First-principles data

Task: estimate the DFT (PBEsol) result for the band of the rock of CH3 bonded to N (the highest in wavenumber of 3 such; one mode per cell) at the reacting site before the step SiMe3* → SiMe2* + Me* (earlier: SiMe3(NMe2) dissociates at its bond to NMe2) on bare (0001)-oriented Ru (1.0 nm² cell) (remark: not checked against measurements).
Answer: infrared intensity per cell for polarization perpendicular to the surface 2.1 km/mol

Task: estimate the hybrid DFT (HSE06) result for a Si vacancy near the interface of SiO2 on the polar faces of 4H-SiC (model 4) (6.4 Å into the 4H-SiC from interface 2, the C face, (000-1), of 4H-SiC against SiO2, at a site bonded to 4 C) (remark: one site in one model).
Answer: total spin moment in charge state -1 3 μ_B, R$_{min}$(C-C) across the vacancy (charge -1) 3.31 angstrom and largest Hirshfeld-projected spin on any one atom, an C atom, charge state -1 0.49 μ_B

Q: What does PBEsol with a finer k-mesh on r2SCAN+rVV10 geometries give for a short-circuited TiN(111)/HfO$_{2}$(001)/TiN(111) capacitor with a polar Pca2_1 film and Ti-terminated electrodes (8 cation planes thick, rock-salt TiN strained to fit the film, abrupt single-domain model, polarization counted from cubic fluorite, with 1/2 O removed for each outermost cation at its top interface) (remark: not checked against measurements)?
A: The energy of the up-polarized state relative to the down-polarized state is -0.12 J m⁻².

Q: What does harmonic transition-state theory on rev-vdW-DF2 give for SiClN(C(CH$_{3}$)(NCH(CH$_{3}$)$_{2}$))(CH(CH$_{3}$)$_{2}$)(a) → SiN(C(CH$_{3}$)(NCH(CH$_{3}$)$_{2}$))(CH(CH$_{3}$)$_{2}$)(a) + Cl(a) over NiSi(010) (Ni/Si-terminated, axes b < a < c) (remark: this method missed its lab check on barriers)?
A: The log10 of the forward rate constant in s⁻¹ at 200 °C is 7.4, the log10 of the forward rate constant in s⁻¹ at 300 °C is 8.4 and the log10 of the forward rate constant in s⁻¹ at 400 °C is 9.0.

Q: What does DFT (r2SCAN) give for an O atom (bonded to 1 Ga and 2 Zn; 2.90 Å from the defect) at interstitial H (charge -1; as a hydroxyl; nearest metals Ga at 2.5 Å, Zn at 2.5 Å, Zn at 2.5 Å, Zn at 2.6 Å and Ga at 2.7 Å) in non-crystalline Ga-Zn oxide of metal composition Ga:Zn = 2:1 (remark: not checked against measurements; a learned potential made the glass; metals trap two of the electrons; includes a lasting rearrangement of the glass; without the cell's charged background, about 0.2 eV higher per unit of positive charge; with the core hole its sign may differ)?
A: The initial-state O 1s core-level binding energy shift relative to the O average in the defect-free film is -0.89 eV and the initial-state O 1s core-level shift (CLS) from the same atom's binding energy in the pristine structure is -0.27 eV.

Q: What does ωB97M-V//ωB97X-D3(BJ) give for the gas-phase dissociation In(dmae)⁺ → In + dmae⁺ (rearranged) (dmae: 2-dimethylaminoethoxo) (remark: not checked against measurements)?
A: The ΔE$_{diss}$(0 K) is 0.88 eV.

Q: What does DFT (r2SCAN) give for boron phosphide (No. 216) (in shear on (111) along [1-10], other stresses relaxed)?
A: The deformation energy (1.4% strain in shear) is 1.1 meV/atom, the deformation energy (3.5% strain in shear) is 7.1 meV/atom, the deformation energy (7% strain in shear) is 28.1 meV/atom, the deformation energy (10.5% strain in shear) is 62.6 meV/atom, the deformation energy (14% strain in shear) is 109.5 meV/atom and the deformation energy (17.5% strain in shear) is 166.6 meV/atom.

Q: What does r2SCAN ΔSCF give for the complex formed by a Zr-on-Sc substitution and an Al-on-Sc substitution (Zr$_{Sc}$–Al$_{Sc}$) in cubic scandia (charge -1, on the Sc site with 6 O at 2.12 Å and the Sc site with 6 O at 2.08 to 2.16 Å, atom: O with 1 Al at 1.99 Å, 2 Sc at 2.12 to 2.18 Å and 1 Zr at 2.22 Å, 2.0 Å from the defect) (remark: such values missed their lab check)?
A: The ΔBE(O 1s) vs. defect-free bulk is -0.17 eV, the O 1s BE shift due to initial-state effects, relative to the perfect lattice is -0.20 eV and the final-state contribution to the O 1s core-level shift relative to the perfect crystal is 0.03 eV.